Computed values

HISS+SOC gives a sheet of CaSb2F12 (P-1) (2 layers) a theoretical direct band gap of 8.777 eV. optB88-vdW predicts that Sr₂CN₂F₂(112̄0) surface (P3̄m1) (film 8.0 angstroms in thickness) has a theoretical direct band gap of 2.704 eV. HSE gives Ba₂Zn₂PAsO(010) surface (Cm) (film 8.1 angstroms in thickness) a theoretical direct band gap of 1.674 eV. r²SCAN predicts that Cu₂HgSiSeTe₃(010) surface (Cm) (film 12.8 angstroms in thickness) (remark: doubtful: the cells may differ in a second way, such as a distortion that only some of them made, so their differences needn't come from the stated change) has a theoretical direct band gap of 0.599 eV. HSE gives Mg₂TaN₃(100) surface (Cmc2₁) (film 10.1 angstroms in thickness) a theoretical direct band gap of 4.008 eV. HSE predicts that Sr₂GeO₄(100) surface (P2₁/m) (film 10.8 angstroms in thickness) has a theoretical direct band gap of 4.637 eV. r2SCAN+D3(BJ) predicts that a free-standing 2D crystal of Hf₂Zr₂S₇Se (Cm) (2 monolayers) has a theoretical direct band gap of 1.257 eV. HSE predicts that Cd₃SSeTe (P6₃mc) has a theoretical direct band gap of 0.915 eV. HSE predicts that CsK₂AsO₄(100) surface (I4̄2m) (film 9.6 angstroms in thickness) has a theoretical direct band gap of 4.343 eV. GGA-PBEsol gives Ca₂Au₂AsSb(112̄0) surface (P3m1) (film 6.8 angstroms in thickness) a theoretical direct band gap of 1.208 eV. AM05 gives In₄GaAs₄Sb(010) surface (Imm2) (film 8.6 angstroms in thickness) a theoretical direct band gap of 0.724 eV. HISS gives ZrTiAs₂Te₂(100) surface (Imm2) (film 3.6 angstroms in thickness) a theoretical direct band gap of 0.627 eV. HSE predicts that a (112̄0) thin film of LiBr (≈8 Å thick, Br → I substitution at the outermost Br sites) has a theoretical direct band gap of 5.679 eV. LDA gives BaPdS₂(110) surface (Cmcm) (film 5.7 angstroms in thickness) a theoretical direct band gap of 0.849 eV. r²SCAN predicts that KTcO₃ (P2₁/m) has a theoretical direct band gap of 1.166 eV. HISS predicts that SrHOI(112̄0) surface (P6₃mc) (film 4.2 angstroms in thickness) has a theoretical direct band gap of 5.443 eV. N12-SX predicts that YWB4 (Pbam) has a theoretical direct band gap of 0.562 eV. HSE12s predicts that HfZrO₄(110) surface (I4₁/amd) (film 5.3 angstroms in thickness) has a theoretical direct band gap of 3.771 eV. HSE gives a free-standing 2D crystal of HfSnPtS₆ (P312) (2 monolayers) a theoretical direct band gap of 2.527 eV. HSE predicts that a free-standing 2D crystal of Cu₂CrSe₄ (I4̄2m) (1L) has a theoretical direct band gap of 1.355 eV. r2SCAN+rVV10 predicts that InGaP₂(112̄0) surface (R3̄m) (film 9.9 angstroms in thickness) has a theoretical direct band gap of 0.988 eV. Experimentally, bulk Ga0.5In0.5P (alloy, F-43m) has a band gap of 1.85 eV (direct). HSE predicts that cubic Cs₂NaAlF₆(110) surface (Fm3̄m) (film 6.1 angstroms in thickness) has a theoretical direct band gap of 6.938 eV. HISS gives a sheet of PdSnSe4 (C2/m) (4 layers) a theoretical direct band gap of 1.367 eV. HSE06+D3 predicts that a sheet of TiSnPtS6 (R3) (3 layers) (remark: doubtful: the cells may differ in a second way, such as a distortion that only some of them made, so their differences needn't come from the stated change) has a theoretical direct band gap of 1.902 eV. TASK gives γ-CsPbI₃(010) surface (film 9.5 angstroms in thickness) a theoretical direct band gap of 4.121 eV. HSE gives W₂NiB₂(010) surface (Immm) (film 4.5 angstroms in thickness) (remark: doubtful) a theoretical direct band gap of 0.686 eV. HISS gives anticotunnite Li₂S(010) surface (film 7.5 angstroms in thickness) a theoretical direct band gap of 4.335 eV. GW (G₀W₀@PBEsol) predicts that the (010) surface of InAl3P4 (Cm) (5.9 Å film) has a theoretical direct band gap of 2.559 eV. GGA-PBEsol gives CoPSe(001) surface (Pbca) (film 16.6 angstroms in thickness) a theoretical direct band gap of 0.414 eV. HISS predicts that InGa₂Al₂P₅(010) surface (Cm) (film 5.9 angstroms in thickness) has a theoretical direct band gap of 1.685 eV. HSE gives In₄AlAs₅ (I4̄) a theoretical direct band gap of 0.850 eV. HSE12 gives a free-standing 2D crystal of SrGe₂I₆ (C2/m) (2 monolayers) a theoretical direct band gap of 3.367 eV.